Computed values

[r2SCAN+rVV10] NiCu5 (R32): ΔHf = 0.03 eV atom⁻¹
[r2SCAN] Ta4RuCo7 (P2/m), +2.4% equibiaxial strain in (001): DOS within ~0.4 eV of EF = 1.021 states/eV per atom, DOS spin polarization near EF = -6.04 %, largest local magnetic moment (spin contribution) = 1.591 Bohr magnetons
[r2SCAN] Pd5Ag2Bi (I4/mmm): DOS within ~0.2 eV of EF = 0.435 states/eV per atom
[r2SCAN+SOC] CoCu2Al3 (P4/mmm): DOS within ~0.2 eV of EF = 0.172 states/eV per atom, largest local magnetic moment (spin contribution) = 0.872 Bohr magnetons, maximum magnitude of the site-projected orbital moment = 0.023 Bohr magnetons
[MACE-MPA-0 (machine-learned potential)] Co2Pd2Ni3 (Cm) (remark: without LO-TO splitting): highest phonon wavenumber at q = 0 (without LO–TO splitting) = 228 cm^-1
[r2SCAN] PtSi2 (C2/m): theoretical band gap Eg = 0.00 eV
[PBEsol] Zn2BeCd3Se6 (P3m1): hole effective mass (harmonic mean over directions) = 0.251 m₀
[AM05] ordered YAs0.5Sb0.5 (P3m1), at 3 GPa: DOS within ~0.2 eV of EF = 0.178 states/eV per atom
[HSE06] In3Al2P3Sb2 (Imm2), +1% uniaxial strain along [100]: theoretical minimum direct band gap = 1.109 eV
[r2SCAN] Cs2Se5 (C2/m): ρ = 4.465 g/cm^3, average nearest-neighbour interatomic distance = 2.781 Å, a = 11.76 Å, b lattice parameter = 8.819 Å, c-axis lattice parameter = 5.266 Å, lattice parameter β (conventional cell) = 115.9 °
[HSE06] monoclinic HfO2 (P21/c): electron band mass = 1.35 m₀
[HSE06] W5Cu (P4/mmm): volume per atom = 15.2 Å³ per atom